{"compound": "electron-impact ion-pair formation from gas-phase CF2ClBr giving CF2Br⁺ and Cl⁻", "method": "r2SCAN-D4//ωB97X-D3(BJ)", "remark": "not checked against measurements", "reaction threshold energy from thermochemistry at 0 K [eV]": 8.15}
{"compound": "gas-phase ion-pair formation e⁻ + GeMe3F → GeMe3⁺ + F⁻ + e⁻", "method": "PBE0-D3(BJ)//ωB97X-D3(BJ)", "remark": "not checked against measurements", "reaction threshold energy from thermochemistry at 0 K [eV]": 8.65}
{"compound": "gas-phase dissociative ionization e⁻ + tBuCHO → (CH3)2CCHO + CH3⁺ + 2 e⁻", "system": "parent molecule: 2,2-dimethylpropanal", "method": "r2SCAN-D4//ωB97X-D3(BJ)", "reaction threshold energy from thermochemistry at 0 K [eV]": 12.85}
{"compound": "dissociative electron ionisation of an isolated Si(SiH3)2 molecule into Si(SiH3)⁺, neutral SiH3 and 2 outgoing electrons", "method": "PBE0-D3(BJ)//ωB97X-D3(BJ)", "remark": "not checked against measurements", "reaction threshold energy from thermochemistry at 0 K [eV]": 10.42}
{"compound": "Cl-atom loss on electron ionization of gaseous AlOCl2 (products: AlOCl⁺ + Cl + 2 e⁻)", "method": "CCSD(T)//ωB97X-D3(BJ)", "remark": "not checked against measurements", "reaction threshold energy from thermochemistry at 0 K [eV]": 13.20}
{"compound": "electron-induced dipolar dissociation of gaseous GaO(OH) into GaO⁺ and OH⁻", "method": "B2GP-PLYP-D3(BJ)//ωB97X-D3(BJ)", "remark": "not checked against measurements", "reaction threshold energy from thermochemistry at 0 K [eV]": 12.08}
{"compound": "the gas-phase dissociative ionization e⁻ + C2F2 → CF⁺ + CF + 2 e⁻", "system": "parent molecule: difluoroacetylene", "method": "r2SCAN-D4//ωB97X-D3(BJ)", "reaction threshold energy from thermochemistry at 0 K [eV]": 14.34}
{"compound": "the gas-phase dissociative ionization e⁻ + GeH2Cl2 → GeHCl2 + H⁺ + 2 e⁻", "method": "ωB97M-V//ωB97X-D3(BJ)", "remark": "not checked against measurements", "reaction threshold energy from thermochemistry at 0 K [eV]": 16.83}
{"compound": "electron-impact ion-pair formation from gas-phase RhF2Cl giving RhFCl⁺ and F⁻", "method": "CCSD(T)//ωB97X-D3(BJ)", "remark": "not checked against measurements; a ground state's spin is unsure", "reaction threshold energy from thermochemistry at 0 K [eV]": 10.10}
{"compound": "electron-impact ion-pair formation from gas-phase MoF2Cl giving MoF2⁺ and Cl⁻", "method": "CCSD(T)//ωB97X-D3(BJ)", "remark": "not checked against measurements", "reaction threshold energy from thermochemistry at 0 K [eV]": 9.44}
{"compound": "gas-phase dissociative ionization e⁻ + InMe(nBu) → InMe⁺ + nBu + 2 e⁻", "method": "CCSD(T)//ωB97X-D3(BJ)", "remark": "not checked against measurements", "reaction threshold energy from thermochemistry at 0 K [eV]": 8.32}
{"compound": "gas-phase dissociative electron attachment e⁻ + Mo(CO)4(PMe3) → Mo(CO)3(PMe3)⁻ + CO", "method": "B2GP-PLYP-D3(BJ)//ωB97X-D3(BJ)", "remark": "not checked against measurements", "reaction threshold energy from thermochemistry at 0 K [eV]": 0.66}
{"compound": "gas-phase ion-pair formation e⁻ + AlMe2Br → AlMeBr⁺ + CH3⁻ + e⁻", "method": "CCSD(T)//ωB97X-D3(BJ)", "remark": "not checked against measurements", "reaction threshold energy from thermochemistry at 0 K [eV]": 10.32}
{"compound": "the gas-phase dissociative ionization e⁻ + Si(NMe2)(OMe) → Si(NMe2) + OCH3⁺ (rearranged) + 2 e⁻", "method": "PBE0-D3(BJ)//ωB97X-D3(BJ)", "remark": "not checked against measurements", "reaction threshold energy from thermochemistry at 0 K [eV]": 11.69}
{"compound": "gas-phase dissociative electron attachment e⁻ + MoCp(allyl)(CO)2 → Mo(allyl)(CO)2⁻ + Cp", "method": "PBE0-D3(BJ)//ωB97X-D3(BJ)", "remark": "not checked against measurements", "reaction threshold energy from thermochemistry at 0 K [eV]": 2.96}
{"compound": "gas-phase dissociative ionization e⁻ + Ni(CO)3(thf) → Ni(CO)2(thf)⁺ + CO + 2 e⁻", "system": "thf: tetrahydrofuran", "method": "ωB97M-V//ωB97X-D3(BJ)", "remark": "not checked against measurements; far from the other functionals; the double hybrid and the other functionals disagree", "reaction threshold energy from thermochemistry at 0 K [eV]": 7.07}
{"compound": "gas-phase ion-pair formation e⁻ + Fe(chd)(CO)2 → Fe(CO)2⁻ + chd⁺ + e⁻", "system": "chd: 1,3-cyclohexadiene", "method": "ωB97M-V//ωB97X-D3(BJ)", "remark": "not checked against measurements; the double hybrid and the other functionals disagree; a ground state's spin is unsure; spin-contaminated", "reaction threshold energy from thermochemistry at 0 K [eV]": 8.79}
{"compound": "gas-phase dissociative ionization e⁻ + SiF(OMe) → Si(OMe) + F⁺ + 2 e⁻", "method": "r2SCAN-D4//ωB97X-D3(BJ)", "remark": "not checked against measurements", "reaction threshold energy from thermochemistry at 0 K [eV]": 23.94}
{"compound": "H atom elimination from CF3CH2CH3 upon gas-phase electron capture to leave the CH3CHCF3⁻ anion", "system": "parent molecule: 1,1,1-trifluoropropane", "method": "ωB97M-V//ωB97X-D3(BJ)", "remark": "not checked against measurements", "reaction threshold energy from thermochemistry at 0 K [eV]": 3.11}
{"compound": "the gas-phase dissociative electron attachment e⁻ + MoOS → MoO⁻ + S", "method": "CCSD(T)//ωB97X-D3(BJ)", "remark": "not checked against measurements; some of this molecule's thresholds have a large triples correction; a ground state's spin is unsure", "reaction threshold energy from thermochemistry at 0 K [eV]": 3.57}
{"compound": "the gas-phase dissociative ionization e⁻ + IrMeCl → IrCl + CH3⁺ + 2 e⁻", "method": "PBE0-D3(BJ)//ωB97X-D3(BJ)", "remark": "not checked against measurements; a ground state's spin is unsure", "reaction threshold energy from thermochemistry at 0 K [eV]": 12.68}
{"compound": "dissociative ionization of gaseous HONO by electron impact to give NO + OH⁺ + 2 e⁻", "system": "parent molecule: nitrous acid", "method": "ωB97M-V//ωB97X-D3(BJ)", "reaction threshold energy from thermochemistry at 0 K [eV]": 15.04}
{"compound": "H atom elimination from ZrH2F upon gas-phase electron capture to leave the ZrHF⁻ anion", "method": "B2GP-PLYP-D3(BJ)//ωB97X-D3(BJ)", "remark": "not checked against measurements; spin-contaminated", "reaction threshold energy from thermochemistry at 0 K [eV]": 2.37}
{"compound": "electron-impact ion-pair formation from gas-phase AsH2Br giving AsH2⁺ and Br⁻", "method": "CCSD(T)//ωB97X-D3(BJ)", "remark": "not checked against measurements", "reaction threshold energy from thermochemistry at 0 K [eV]": 8.62}